Computed values

Compound  Space group  Case  Functional  Remark  Result
Mg9Si5  P63/m  Mn substituting for Si (site 3 of 3), 1 in 10  HSE  -  electronic DOS in a window of about ±0.4 eV centered on the Fermi energy 0.160 states/eV per atom; spin polarization around the Fermi energy -22.84 %; total magnetic moment per cell 4.798 Bohr magnetons; largest single-site spin moment (m_max) 4.672 Bohr magnetons
AgLaMg₂  F4̄3m  potassium substitutional on lanthanum (K_La), 1-in-8 replacement  GGA-PBEsol  -  electronic DOS in a window of about ±0.4 eV centered on the Fermi energy 0.623 states/eV per atom
CoIr₃  Imm2  gold substitutional on cobalt (Au_Co), 1-in-9 replacement  GGA-PBEsol  -  electronic DOS in a window of about ±0.4 eV centered on the Fermi energy 1.126 states/eV per atom; spin polarization around the Fermi energy -2.63 %; total magnetic moment per cell 20.97 Bohr magnetons; largest single-site spin moment (m_max) 1.865 Bohr magnetons
Fe₄HfMg  F4̄3m  scandium substitutional on hafnium (Sc_Hf), 1-in-4 replacement  optPBE-vdW  -  electronic DOS in a window of about ±0.4 eV centered on the Fermi energy 0.965 states/eV per atom; spin polarization around the Fermi energy -6.53 %; total magnetic moment per cell 24.07 Bohr magnetons; largest single-site spin moment (m_max) 1.673 Bohr magnetons
HfMo₂N₃  P6₃22  -  WC  -  electronic DOS in a window of about ±0.4 eV centered on the Fermi energy 0.413 states/eV per atom
C₇Hf₅NbTi  Cm  neutral niobium on the hafnium site (Nb_Hf) (site 5 of 5), periodic cell with 42 atoms  GGA-PBEsol  -  electronic DOS in a window of about ±0.4 eV centered on the Fermi energy 0.210 states/eV per atom
Hf4PdGa  P4/mcc  Cd substituting for Pd, 1 in 4  GGA-PBEsol  -  electronic DOS in a window of about ±0.4 eV centered on the Fermi energy 1.058 states/eV per atom
InNb₂  P2₁/m  -  r²SCAN  doubtful: the average over energy may be far from the value at the Fermi level itself, and can even change the other way  electronic DOS in a window of about ±0.4 eV centered on the Fermi energy 0.660 states/eV per atom
ordered Zr₂.₅Ti₂.₅Ge₃  Amm2  neutral titanium vacancy (V_Ti) (5-fold site), periodic cell with 32 atoms  HSEsol  -  electronic DOS in a window of about ±0.4 eV centered on the Fermi energy 0.406 states/eV per atom
HfN₆Nb₃Ta₂  P6̄m2  -  r²SCAN  -  electronic DOS in a window of about ±0.4 eV centered on the Fermi energy 0.214 states/eV per atom
Fe₄Ir₃Ni  C2/m  cobalt substitutional on iridium (Co_Ir) (next to 8 Fe and 4 Ni), 1-in-12 replacement  HSE12s  not the ground state  electronic DOS in a window of about ±0.4 eV centered on the Fermi energy 0.379 states/eV per atom; spin polarization around the Fermi energy -32.45 %; total magnetic moment per cell 67.43 Bohr magnetons; largest single-site spin moment (m_max) 3.586 Bohr magnetons
AlFe₂Ti₃  P4/mmm  neutral titanium on the aluminum site (Ti_Al), periodic cell with 24 atoms  r²SCAN  -  electronic DOS in a window of about ±0.4 eV centered on the Fermi energy 0.727 states/eV per atom; spin polarization around the Fermi energy 10.60 %; total magnetic moment per cell 2.688 Bohr magnetons; largest single-site spin moment (m_max) 1.295 Bohr magnetons
Ru2CoNiAl4  P4/mmm  neutral Ru vacancy (site 2 of 2), 32-atom cell  HSE  doubtful: the average over energy may be far from the value at the Fermi level itself, and can even change the other way  electronic DOS in a window of about ±0.4 eV centered on the Fermi energy 0.205 states/eV per atom
As₁₀Au₃Ba₆Cu₉Zn₂  P1  middle one of the dopant pairs  HSE  -  electronic DOS in a window of about ±0.4 eV centered on the Fermi energy 0.180 states/eV per atom
CaLa₂Si₂  P4/mbm  -  HSE  -  electronic DOS in a window of about ±0.4 eV centered on the Fermi energy 0.333 states/eV per atom
K₂NbO₆Sn  Fm3̄m  vanadium substitutional on niobium, 1-in-4 replacement  GGA-PBEsol  -  electronic DOS in a window of about ±0.4 eV centered on the Fermi energy 0.447 states/eV per atom; spin polarization around the Fermi energy -28.21 %; total magnetic moment per cell 3.045 Bohr magnetons; largest single-site spin moment (m_max) 0.254 Bohr magnetons
B₁₃C₂  R3̄m  bromine substitutional on boron (Br_B) (next to 2 C), 1-in-26 replacement  GGA-PBEsol  -  electronic DOS in a window of about ±0.4 eV centered on the Fermi energy 0.178 states/eV per atom
B₂CuRh₅Sc₂  P4/mbm  -  r²SCAN  -  electronic DOS in a window of about ±0.4 eV centered on the Fermi energy 0.468 states/eV per atom
C₃Nb₂Y₂  P1̄  neutral carbon vacancy (V_C) (next to 2 Nb), periodic cell with 35 atoms  r²SCAN  -  electronic DOS in a window of about ±0.4 eV centered on the Fermi energy 0.504 states/eV per atom
Bi₃SbSc₄  P2/c  lead substitutional on scandium (Pb_Sc) (next to 5 Bi and 1 Sb), 4.17% Pb-doped  HSE  -  electronic DOS in a window of about ±0.4 eV centered on the Fermi energy 0.121 states/eV per atom
Al₉CuNiPt₄  Cm  neutral aluminum vacancy (V_Al) (site 1 of 9), periodic cell with 45 atoms  HSE  -  electronic DOS in a window of about ±0.4 eV centered on the Fermi energy 0.359 states/eV per atom
Cu₁₃Ni₂  P1̄  -  GGA-PBEsol  -  electronic DOS in a window of about ±0.4 eV centered on the Fermi energy 0.425 states/eV per atom
Cu2Te  Cmcm  neutral Cu vacancy (11-fold site), 36-atom cell  r²SCAN  -  electronic DOS in a window of about ±0.4 eV centered on the Fermi energy 0.406 states/eV per atom
Ag₂MoPd₉  P4/mmm  gold substitutional on palladium (Au_Pd) (site 1 of 4), 1-in-18 replacement  vdW-DF3-opt1  -  electronic DOS in a window of about ±0.4 eV centered on the Fermi energy 1.002 states/eV per atom